{"compound": "Hf4ZnGa10Al", "space_group": "P4mm, #99", "method": "DFT-r2SCAN", "Al quadrupolar coupling constant C_Q (absolute value) [MHz]": 12.5, "maximum aluminum nuclear quadrupole resonance (NQR) frequency [MHz]": 3.75}
{"compound": "Ag4BiF7", "space_group": "C2/m", "method": "r2SCAN+rVV10 shifted to the HSE06 gap", "refractive index (589 nm, 23° from c)": 1.89, "n_b(589 nm)": 1.90, "refractive index at 589 nm in a direction 14° from the a axis": 1.97}
{"compound": "Na3Cd2FeO6", "space_group": "C2/m, #12", "method": "r2SCAN+U", "effective mass of electrons [m₀]": 4.10}
{"compound": "Nb5MnRu10B4", "space_group": "P4/m, #83", "method": "DFT-r2SCAN", "modulus of elasticity in shear [GPa]": 150, "modulus of elasticity [GPa]": 380, "ν": 0.27, "mass per unit volume [g/cm^3]": 10, "inverse volume compressibility [GPa]": 275, "universal elastic anisotropy (A_U)": 0.03}
{"compound": "KAc5Se8", "space_group": "I-4", "method": "r2SCAN+rVV10", "3p-projected electron count per K site in the occupied bands": 6.0, "VBM-referenced center of mass of the occupied K 3p partial DOS [eV]": -12.81, "6d-projected electron count per Ac site in the occupied bands": 1.8, "5f-projected electron count per Ac site in the occupied bands": 0.5, "VBM-referenced center of mass of the occupied Ac 5f partial DOS [eV]": -2.45, "4p-projected electron count per Se site in the occupied bands": 4.6}
{"compound": "AgBO2", "space_group": "C2/m", "method": "DFT-r2SCAN", "pressure derivative of the band gap [meV/GPa]": 19.0, "calculated band gap volume deformation potential [eV]": -1.02, "calculated derivative of the smallest direct gap with respect to ln V [eV]": -1.48, "inverse volume compressibility [GPa]": 53.6}
{"compound": "MnInSn2Se4", "space_group": "P2/m, #10", "method": "DFT-HSE06", "calculated bandgap [eV]": 0.00}
{"compound": "Ba2Pd6ZnAs", "space_group": "C2/m, #12", "method": "DFT-r2SCAN", "C44 [GPa]": 25.9, "C55 [GPa]": 22.0, "C66 [GPa]": 36.4, "C15 [GPa]": -1.7, "C25 [GPa]": -17.5, "C35 [GPa]": -2.7}